First-principles data

hexagonal La<sub>2</sub>O<sub>3</sub> (+2% uniaxial deformation along [1-100], cell otherwise fixed) was studied in PBE, where its E(ε) − E(0) equals 3.918 meV/atom and its uniaxial stress (tension positive) equals 3.711 GPa.

NaInBr<sub>4</sub> (P3m1) (uniaxially strained by -1.5% along [11-20]) was studied in optB88-vdW, where its E(ε) − E(0) equals 0.309 meV/atom and its uniaxial stress (tension positive) equals -0.266 GPa.

A freestanding sheet of HfSnS<sub>2</sub>Se<sub>2</sub> (uniaxial ΔL/L<sub>0</sub> = +1% along the in-plane direction orthogonal to a shortest lattice vector) was studied in PBEsol, where its E(ε) − E(0) equals 0.688 meV/atom and its uniaxial stress (tension positive) equals 0.590 N/m.

InGaPAs (Cm) (uniaxially strained by +1.5% along [010]) was studied in PBEsol, where its E(ε) − E(0) equals 1.525 meV/atom and its uniaxial stress (tension positive) equals 1.397 GPa.

ZrTi<sub>3</sub>Si<sub>2</sub>Ge<sub>2</sub> (Pm) (biaxially strained by +0.8% in the (010) plane) was studied in MACE-MPA-0 (machine-learned potential), where its E(ε) − E(0) equals 1.709 meV/atom and its avg. in-plane stress (+ = tension) equals 2.091 GPa.

Within rigid-ion Morse (force field), MgZn<sub>3</sub>O<sub>4</sub> (Cm) (shear strain of +5.4% between the [010] and [100] directions) is found to have an E(ε) − E(0) of 4.292 meV/atom and a shear stress of 2.179 GPa.

Within PET-MAD-S 1.6 (machine-learned potential), Sn7Ge3Si6 (Pm) (+3% biaxial strain in the (010) plane, other dimensions held) is found to have an E(ε) − E(0) of 19.24 meV/atom and an avg. in-plane stress (+ = tension) of 3.585 GPa.

HfZrTa<sub>2</sub>O<sub>8</sub> (Pm) (uniaxially strained by -3% along [100]) was studied in PET-MAD-S 1.6 (machine-learned potential), where its E(ε) − E(0) equals 3.816 meV/atom and its uniaxial stress (tension positive) equals -4.072 GPa.

Within r²SCAN+D3(BJ)-ATM, MgZnO<sub>2</sub> (C2/m) (uniaxially strained by +1% along [010]) is found to have an E(ε) − E(0) of 0.823 meV/atom and a uniaxial stress (tension positive) of 2.720 GPa.

Fe<sub>5</sub>Ni (Cmmm) (uniaxially strained by -1% along [100]) was studied in EAM (force field), where its E(ε) − E(0) equals 0.441 meV/atom and its uniaxial stress (tension positive) equals -1.183 GPa.

SnGe<sub>3</sub> (P6<sub>3</sub>mc) (biaxially strained by +0.5% in the (0001) plane) was studied in MACE-MPA-0 (machine-learned potential), where its E(ε) − E(0) equals 0.481 meV/atom and its avg. in-plane stress (+ = tension) equals 0.581 GPa.

Ni5Au3 (I4/mmm) (-2% biaxial strain in the (110) plane) was studied in SevenNet-0 (machine-learned potential), where its E(ε) − E(0) equals 5.469 meV/atom and its avg. in-plane stress (+ = tension) equals -3.363 GPa.

Within PBE, Ga6AlP2As5 (Cm) (+0.5% uniaxial strain along [100]) is found to have an E(ε) − E(0) of 0.126 meV/atom and a uniaxial stress (tension positive) of 0.421 GPa.

Within MACE-MPA-0 (machine-learned potential), InBAlN<sub>3</sub> (P2<sub>1</sub>) (uniaxially strained by -1.2% along [010]) is found to have an E(ε) − E(0) of 0.966 meV/atom and a uniaxial stress (tension positive) of -2.562 GPa.

Within GFN1-xTB (tight binding), SiGe (Pmma) (biaxially strained by -1.2% in the (100) plane) is found to have an E(ε) − E(0) of 3.097 meV/atom and an avg. in-plane stress (+ = tension) of -1.792 GPa.

Within r2SCAN, LaIr<sub>3</sub>Si<sub>2</sub> (P6/mmm) (biaxially strained by -1% in the (0001) plane) is found to have an E(ε) − E(0) of 4.237 meV/atom and an avg. in-plane stress (+ = tension) of -3.972 GPa.